LDA predicts that tetragonal TiW4 (space group I4/m, tetragonal) has a density of electronic states g(E) within roughly 0.2 eV on either side of the Fermi level of 0.561 states/eV per atom. PET-MAD-S 1.6 (machine-learned potential) gives trigonal ordered Zr1.5Ti0.5CGe (space group P3m1, trigonal) a formation energy of -0.92 eV/atom. r2SCAN+D3(BJ) gives hexagonal ordered In0.25Al0.75Se (space group P6_3mc, hexagonal) (at the lattice parameters of InAl3Te4) an absorption edge at α = 10 μm⁻¹ of 2.704 eV, a reflectivity R(λ = 589 nm) of 21.73 %, a real refractive index (589 nm) of 2.738, a k (589 nm) of 0.141, a real refractive index (193 nm) of 1.723 and a k (193 nm) of 1.859. PBEsol predicts that tetragonal potassium hexafluoroaluminate (space group I4/m, tetragonal) has an average volume per atom of 15.4 Å3/atom. MEAM (force field) predicts that VNi (space group P4/mmm) (-1% uniaxial strain along [001]) has an average volume per atom of 12.3 Å3/atom. TM predicts that tetragonal IrMnRhTa (space group I-4m2, tetragonal) has a density of electronic states g(E) within roughly 0.4 eV on either side of the Fermi level of 0.799 states/eV per atom and a maximum local spin moment of 2.867 μB. r2SCAN predicts that monoclinic K2NiO4Pb (space group P2/m, monoclinic) (spin-restricted) has a computed electronic band gap of 0.00 eV. SevenNet-0 (machine-learned potential) predicts that Pd4LiAg2 (space group Immm) has an average volume per atom of 15.9 Å3/atom.